Calculated properties

GaLaN2 (P3_121), uniaxial [0001] strain of -2.4% by r²SCAN -> hole eff. mass (directional harmonic avg.) 1.329 mₑ, strain energy 5.032 meV atom⁻¹, stress along the uniaxial loading direction (positive for tension) -4.348 GPa
C3Ge2InNSi (Pm), lattice parameters set to GaSiGe2C3N values by r2SCAN+D3(BJ)-ATM -> hole eff. mass (directional harmonic avg.) 0.580 mₑ
ordered In0.4Al0.6As0.8P0.2 (I-4m2) by r²SCAN -> hole eff. mass (directional harmonic avg.) 0.218 mₑ
C2H6Br5SeTa (Cmc2_1) by r2SCAN+D3(BJ) -> hole eff. mass (directional harmonic avg.) 2.361 mₑ
Br2IRb (R-3m), uniaxial [0001] strain of +2.4% by DFT-LDA -> hole eff. mass (directional harmonic avg.) 1.593 mₑ, strain energy 0.749 meV atom⁻¹, stress along the uniaxial loading direction (positive for tension) 0.201 GPa
Hg2Mg3Te6Zn (Cm), lattice parameters set to Cd3Hg2ZnTe6 values by r²SCAN -> hole eff. mass (directional harmonic avg.) 0.270 mₑ
tetradymite-type Bi2Se2Te, (11-20) biaxial strain, ε = +3% by r2SCAN+D3(BJ) (remark: doubtful) -> hole eff. mass (directional harmonic avg.) 0.369 mₑ
C10H8BrN3O2 (P21/m), +2% biaxial strain in the (001) plane by r2SCAN+D3(BJ) (remark: doubtful: the k-points may have missed a band edge, or a crossing of bands) -> hole eff. mass (directional harmonic avg.) 5.239 mₑ